Computed values

HSE06 ΔSCF on r2SCAN+rVV10 geometries run on hydroxylated wurtzite ZnO(0001), with 5.6 bridging OH per nm², surface Zn atom (bonded to 4 O; 1.2 Å below the adsorbate-free surface's top heavy atom; one of 4 alike) beside reacted SiH2Cl2 (split into ClH2Si (on O) and Cl (on Zn)), coverage 0.92 per nm² (remark: its lab check passed, but had no case like this; the slab has an unscreened polarization field; the slab's own field lowers the top's lines by roughly 0.2 eV against the substrate's; its calibration, in a metal, may not carry over; other products may be lower) finished: Zn 2p3/2 binding energy (referenced to the vacuum level of the adsorbate-free surface, calibrated to one measured line) = 1024.43 eV